Computed values

Formula & Space group & System & Method & Remark & Result \\
\hline
Ce3ZrO8 & C2/c & +3.6% biaxial strain in the (010) plane, other dimensions held & DFT-PBEsol & - & strain energy 37.21 meV per atom; mean biaxial stress (tension positive) 11.91 GPa \\
ZrTi3O8 & C222 & - & SevenNet-0 (machine-learned potential) & - & ΔH$_f$ -3.14 eV per atom \\
ordered Mg$_{0.5}$Zn$_{0.5}$O & P3m1 & +1.5% (0001) biaxial strain, out-of-plane dimension fixed & DFT-PBE & without LO-TO splitting & highest-frequency Γ mode without LO–TO splitting 497 cm^-1 \\
ordered Hf$_{0.25}$Zr$_{0.75}$C & Pm-3m & biaxial ε$_∥$ = +2.4%, (110) plane & RPBE & - & theoretical energy band gap 0.00 eV \\